First-principles data

DD-r2SCAN run on β-Si3N4 (P63/m), Hf on Si's site next to interstitial O, net spin 1 μB at charge -1 and 0 μB at charge -2, in a metastable form at charge -1 (remark: one charge is never the lowest (negative U)) finished: mass-weighted displacement ΔQ between charge states -1 and -2 = 1.34 amu^½ Å, largest atom displacement on changing charge state, -1/-2 = 0.12 angstrom
HISS run on wurtzite ZnO, Pt_{Zn} defect, net spin 2 μB at charge +2 and 1 μB at charge +1 (remark: the spin is unsure) finished: mass-weighted displacement ΔQ between charge states +2 and +1 = 4.83 amu^½ Å, largest atom displacement on changing charge state, +2/+1 = 0.24 angstrom
HSE06 run on interstitial hydrogen near the interfaces of a Hf₀.₅Zr₀.₅O₂/SiO₂ bilayer dielectric on Si(001), 2.1 Å into the amorphous SiO2 from interface 2, the first interface of SiO2 with Hf0.5Zr0.5O2, bonded to 1 O at charge +1, bonded to 1 Hf at charge -1 (remark: one site in one model; not converged with the cell's size; this method missed its lab check; includes rebonding) finished: mass-weighted displacement ΔQ between charge states +1 and -1 = 12.1 amu^½ Å
HSE06 run on diamond-cubic Ge, (Oᵢ + V_{Ge}) complex, net spin 1 μB at charge -1 and 0 μB at charge -2 finished: mass-weighted displacement ΔQ between charge states -1 and -2 = 2.76 amu^½ Å, largest atom displacement on changing charge state, -1/-2 = 0.14 angstrom
HISS run on 3C-SiC (F-43m), Al on Si's site, net spin 1 μB at charge 0 and 0 μB at charge -1 finished: mass-weighted displacement ΔQ between charge states 0 and -1 = 0.90 amu^½ Å, largest atom displacement on changing charge state, 0/-1 = 0.10 angstrom
r2SCAN run on zinc-blende SiGe (F-43m), B on Si's site next to a vacancy of Si, an ordered alloy, net spin 2 μB at charge -1 and 1 μB at charge -2 (remark: the spin is unsure; the pair isn't bound at some charges) finished: mass-weighted displacement ΔQ between charge states -1 and -2 = 2.98 amu^½ Å, largest atom displacement on changing charge state, -1/-2 = 0.20 angstrom
HISS run on wurtzite GaN (P6₃mc), (Nᵢ + Sc_{Ga}) complex, net spin 2 μB at charge +1 and 1 μB at charge 0 finished: mass-weighted displacement ΔQ between charge states +1 and 0 = 2.89 amu^½ Å, largest atom displacement on changing charge state, +1/0 = 0.29 angstrom
r2SCAN run on α-quartz SiO2 (P3221), C on O's site next to a vacancy of O, net spin 0 μB at charge +2 and 1 μB at charge +1 (remark: an unsure charge correction) finished: mass-weighted displacement ΔQ between charge states +2 and +1 = 2.44 amu^½ Å, largest atom displacement on changing charge state, +2/+1 = 0.23 angstrom
HSE06 run on O atom in an interstitial position near the boundary between monoclinic HfO₂(001) and amorphous SiO₂, 2.2 Å into the monoclinic HfO2 from interface 1, bonded to 2 Hf + 1 O at charge +2, bonded to 2 Hf + 1 Si at charge -2 (remark: one site in one model; a metastable level; the defect moves or rebonds away from this site; not converged with the cell's size; its depth differs with its charge; this method missed its lab check; includes rebonding) finished: mass-weighted displacement ΔQ between charge states 0 and -1 = 23.8 amu^½ Å
HISS run on monoclinic HfO₂, (N_{O} + N_{O}) complex, on the O site with 3 Hf neighbours at a mean 2.08 Å and the O site with 3 Hf neighbours at a mean 2.08 Å, net spin 0 μB at charge 0 and 1 μB at charge -1, in a metastable form at charge -1 (remark: it has rearranged away from the named sites; one charge is never the lowest (negative U)) finished: mass-weighted displacement ΔQ between charge states 0 and -1 = 3.92 amu^½ Å, largest atom displacement on changing charge state, 0/-1 = 0.30 angstrom
DD-r2SCAN run on diamond cubic Si (Fd-3m), Pt on Si's site next to Sb on Si's site, net spin 0 μB at charge +1 and 1 μB at charge 0 finished: mass-weighted displacement ΔQ between charge states +1 and 0 = 1.97 amu^½ Å, largest atom displacement on changing charge state, +1/0 = 0.11 angstrom
DD-r2SCAN run on cubic Y₂O₃, Cu_{Y} defect, on the Y site with 6 O neighbours at a mean 2.28 Å, net spin 2 μB at charge +2 and 1 μB at charge +1 (remark: the same atoms are lower as another defect) finished: mass-weighted displacement ΔQ between charge states +2 and +1 = 2.63 amu^½ Å, largest atom displacement on changing charge state, +2/+1 = 0.16 angstrom
HSE06 run on interstitial O atom in the vicinity of the a-HfO₂/a-InGaZn₄O₇ interface, 2.4 Å into the amorphous HfO2 from interface 1, bonded to 3 Hf + 1 O at charge +2, bonded to 4 Hf at charge -2 (remark: one site in one model; includes a wider rearrangement of the stack; the defect moves or rebonds away from this site; not converged with the cell's size; this method missed its lab check; includes rebonding) finished: mass-weighted displacement ΔQ between charge states 0 and -2 = 24.2 amu^½ Å
r2SCAN run on C (Fd-3m), (V_{C} + V_{C}) complex, net spin 1 μB at charge -1 and 0 μB at charge -2 (remark: the spin is unsure; may be a broken-symmetry spin state) finished: mass-weighted displacement ΔQ between charge states -1 and -2 = 0.32 amu^½ Å, largest atom displacement on changing charge state, -1/-2 = 0.04 angstrom
HSE06 run on interstitial H near the SiO₂/Al₀.₂₅Ga₀.₇₅N interfaces on both polar faces, 3.6 Å into the amorphous SiO2 from interface 2, the N face, (000-1), of Al0.25Ga0.75N against SiO2, bonded to 1 O at charge +1, bonded to 1 Ga at charge -1 (remark: one site in one model; includes a wider rearrangement of the stack; this method missed its lab check; includes rebonding) finished: mass-weighted displacement ΔQ between charge states +1 and -1 = 15.4 amu^½ Å
HISS run on rutile TiO2 (P42/mnm), vacancy of O, net spin 1 μB at charge +1 and 2 μB at charge 0 (remark: depends on the cell's size) finished: mass-weighted displacement ΔQ between charge states +1 and 0 = 1.40 amu^½ Å, largest atom displacement on changing charge state, +1/0 = 0.12 angstrom
DD-r2SCAN run on monoclinic ZrO2 (P21/c), N on O's site, on the O site with 3 Zr neighbours at a mean 2.09 Å, net spin 1 μB at charge +4 and 0 μB at charge +3, in a metastable form at charge +4 (remark: it has rearranged away from the named sites; one charge is never the lowest (negative U); the spin is unsure) finished: mass-weighted displacement ΔQ between charge states +4 and +3 = 2.19 amu^½ Å, largest atom displacement on changing charge state, +4/+3 = 0.16 angstrom
DD-r2SCAN run on A-La₂O₃, C_{O} defect, net spin 0 μB at charge +4 and 1 μB at charge +3, in a metastable form at charge +4 (remark: one charge is never the lowest (negative U)) finished: mass-weighted displacement ΔQ between charge states +4 and +3 = 3.33 amu^½ Å, largest atom displacement on changing charge state, +4/+3 = 0.16 angstrom
HSE06 run on bixbyite In₂O₃, (V_{O} + Ti_{In}) complex, on the In site with 6 O neighbours at a mean 2.19 Å, net spin 1 μB at charge +2 and 0 μB at charge +1, in a metastable form at charge +1 (remark: a lower state was found; one charge is never the lowest (negative U); the pair isn't bound at some charges) finished: mass-weighted displacement ΔQ between charge states +2 and +1 = 3.87 amu^½ Å, largest atom displacement on changing charge state, +2/+1 = 0.21 angstrom
r2SCAN run on zinc-blende InP (F-43m), Ru_{In} defect, net spin 1 μB at charge 0 and 2 μB at charge -1 (remark: one charge would lose its carrier to a band) finished: mass-weighted displacement ΔQ between charge states 0 and -1 = 2.50 amu^½ Å, largest atom displacement on changing charge state, 0/-1 = 0.11 angstrom
HSE06 run on near-interface interstitial O atom in the HfO₂-on-GaN(0001) stack, 4.4 Å into the amorphous HfO2 from interface 2, the N face, (000-1), of GaN against HfO2, bonded to 3 Hf + 1 O at charge 0, bonded to 4 Hf at charge -2 (remark: one site in one model; includes a wider rearrangement of the stack; not converged with the cell's size; this method missed its lab check; includes rebonding) finished: mass-weighted displacement ΔQ between charge states 0 and -2 = 49.2 amu^½ Å
HSE06 run on HfZrO₄ (Pc), F_{O} defect, on the O site with 1 Hf + 2 Zr neighbours at a mean 2.11 Å, net spin 1 μB at charge 0 and 0 μB at charge -1 finished: mass-weighted displacement ΔQ between charge states 0 and -1 = 4.40 amu^½ Å, largest atom displacement on changing charge state, 0/-1 = 0.46 angstrom
HSE06 run on O interstitial close to the Si(001)/Si₂N₂O interface, 4.4 Å into the amorphous Si2N2O from interface 1, bonded to 2 Si at charge 0, bonded to 3 Si at charge -2 (remark: one site in one model; one charge is only metastable; includes a wider rearrangement of the stack; not converged with the cell's size; this method missed its lab check; includes rebonding) finished: mass-weighted displacement ΔQ between charge states 0 and -2 = 14.4 amu^½ Å
HSE06 run on H interstitial near the interface of pseudomorphic In₀.₅Ga₀.₅As with InP(001), 1.1 Å into the InP from interface 1, bonded to 1 P at charge +1, bonded to 2 In at charge -1 (remark: one site in one model; one charge is only metastable; its depth differs with its charge; this method missed its lab check; includes rebonding) finished: mass-weighted displacement ΔQ between charge states +1 and -1 = 11.4 amu^½ Å